1. gaseous SiH2I, name: iodosilyl radical: binary-encounter-Bethe (BEB) theory on Hartree-Fock orbitals with an ωB97M-V threshold (remark: this method missed its lab check) peak total electron-impact ionization cross section 9.59 Å²
2. gaseous NbCl5(OMe2)⁺, doublet, cation of: pentachloro(dimethyl ether)niobium: ωB97X-D3(BJ) Hirshfeld charge on the Nb atom 0.76 e, least positive Hirshfeld charge on one Cl atom -0.04 e, most positive Hirshfeld charge on one Cl atom 0.03 e, Hirshfeld charge on the dimethyl ether ligand 0.29 e, Hirshfeld spin population on the Nb atom 0.00, lowest Hirshfeld spin population on one Cl atom 0.00